Computed values

| formula | space group | theory | result |
|---|---|---|---|
| LaY3Pd4 | Pm | r²SCAN | real part of the dielectric function at 633 nm -1.9; ε2 at 633 nm 16 |
| YCuAu4Ga2 | R-3m | r²SCAN | N_4d(EF) of Y in states/(eV·Y atom) 0.55; N_3d(EF) of Cu in states/(eV·Cu atom) 0.099; N_5d(EF) of Au in states/(eV·Au atom) 0.087; N_4s(EF) of Ga in states/(eV·Ga atom) 0.093; N_4p(EF) of Ga in states/(eV·Ga atom) 0.40 |
| Na2NiO3 | Fddd | r²SCAN+U | effective mass of holes in the c direction 10 m_e; hole effective mass along b 11 m_e; mh* along a 16 m_e |
| Na3MoO4F | Pnma | r²SCAN with spin–orbit coupling | spin splitting of the valence band 0.00 meV; coefficient α of the SOC-induced valence-band spin splitting 0.00 eV Å; SOC-induced conduction-band spin splitting 0.00 meV; coefficient α of the linear-in-k spin splitting in the conduction band 0.00 eV Å |
| AgCrTiS4 | I2_12_12_1 | r²SCAN shifted to the HSE06 gap | refractive index na at 589 nm 3.22; refractive index at 589 nm for light polarized along b 3.12; refractive index nc at 589 nm 3.35 |
| Ag5Al2 | C2/c | r²SCAN | mean atomic volume 16.6 Å³ per atom |
| IrPSe | Pca2_1 | r²SCAN | electron occupation of the 5d subshell per iridium atom 7.9; occupied Ir 5d band center relative to the valence band maximum -2.69 eV; electron occupation of the 3p subshell per phosphorus atom 3.3; occupied P 3p band center relative to the valence band maximum -3.92 eV; electron occupation of the 4p subshell per selenium atom 4.3; occupied Se 4p band center relative to the valence band maximum -3.92 eV |
| CrP2O6 | C2/c | r²SCAN+U | principal component of the electric field gradient at the chromium site 10.5 ×10²¹ V/m²; asymmetry parameter η of the Cr EFG tensor 0.04; modulus of the chromium nuclear quadrupole coupling e²Qq/h 38.1 MHz; highest-frequency Cr NQR line 19.1 MHz; principal component of the electric field gradient at the phosphorus site -7.45 ×10²¹ V/m²; asymmetry parameter η of the P EFG tensor 0.34 |
| BaAu3Sn | P4/nmm | r²SCAN | average QTAIM atomic volume of Ba 27.0 Å³; average QTAIM atomic volume of Au 26.6 Å³; average QTAIM atomic volume of Sn 22.0 Å³ |
| Sc4CoCu2Zn | R-3m | r²SCAN | magnetic moment 0.05 μB/atom |
| ordered Ba1.5Ca1.5MnN4 | P2_12_12_1 | r²SCAN | convex hull distance ΔE_hull 0.0 meV/atom; energy of cohesion 4.50 eV atom⁻¹; volumetric mass density 4.70 g/cm3 |
| Mn2FeSi | I4/mmm | r²SCAN with spin–orbit coupling | spin magnetization 0.31 T |
| ordered K0.5Na1.5ZrSe3 | C2/m | r²SCAN+rVV10 | electron DOS effective mass 1.8 m_e; effective density of states in the conduction band at 300 K 6.2e+19 cm⁻³; splitting between the lowest and second-lowest conduction bands 0.11 eV; mh* 1.0 m_e; hole density-of-states effective mass 1.4 m_e; 300 K effective density of valence-band states NV 4.1e+19 cm⁻³ |
| KCu2TiCl8 | P-1 | r²SCAN+U+rVV10 | energy separation to the next valence band of the same spin 0.29 eV |
| neptunium pentachloride | I4/m | r²SCAN+rVV10 | formation enthalpy -1.83 eV atom⁻¹ |
| RbCrF4 | C2/c | r²SCAN+U | electron effective mass me* along the b direction 1.0 m_e; me* along c 1.0 m_e |
| HfFePtAl | F-43m | r²SCAN | unscreened Drude plasma frequency ħω_p 3.32 eV; lowest plasmon frequency 16.67 eV; percentage of solar radiation absorbed by an opaque slab 50 %; T_lum (film thickness 10 nm) 31 %; interband ε2 averaged over 800–2500 nm 30 |
| Cs3ThPu2Se6 | C2/m | r²SCAN+rVV10 | electron occupation of the 5f subshell per plutonium atom 5.6; centroid of the occupied Pu 5f PDOS (EF = 0) -0.92 eV; electron occupation of the 4p subshell per selenium atom 4.7; centroid of the occupied Se 4p PDOS (EF = 0) -3.59 eV |
| Mg5IrAg4 | P4/mmm | r²SCAN | N_5d(EF) of Ir in states/(eV·Ir atom) 0.31; N_4d(EF) of Ag in states/(eV·Ag atom) 0.030 |
| C11H16O5 | P-1 | r²SCAN+rVV10 | electron DOS effective mass 4.0 m_e; effective density of states in the conduction band at 300 K 2e+20 cm⁻³; splitting between the lowest and second-lowest conduction bands 0.43 eV; mh* 13 m_e; hole density-of-states effective mass 9.1 m_e; 300 K effective density of valence-band states NV 6.9e+20 cm⁻³ |
| CaPd2Zn | R-3m | r²SCAN | reflectivity (450 nm) 46 %; reflectivity (550 nm) 49 %; reflectivity (633 nm) 51 %; reflectivity (650 nm) 52 % |
| YZrPSe | R3m | r²SCAN | reflectivity (450 nm) 27 %; reflectivity (550 nm) 31 %; reflectivity (633 nm) 44 %; reflectivity (650 nm) 46 % |
| NaCa2TcN4 | Pmn2_1 | r²SCAN | electron DOS effective mass 3.4 m_e; effective density of states in the conduction band at 300 K 1.6e+20 cm⁻³; splitting between the lowest and second-lowest conduction bands 0.00 eV; mh* 5.7 m_e; hole density-of-states effective mass 13 m_e; 300 K effective density of valence-band states NV 1.2e+21 cm⁻³ |
| Cs3NpSe4 | Cmmm | r²SCAN+rVV10 | electron occupation of the 5p subshell per cesium atom 6.0; occupied Cs 5p band center relative to the valence band maximum -8.32 eV; electron occupation of the 6d subshell per neptunium atom 2.4; electron occupation of the 5f subshell per neptunium atom 3.9; occupied Np 5f band center relative to the valence band maximum -1.01 eV; electron occupation of the 4p subshell per selenium atom 4.7 |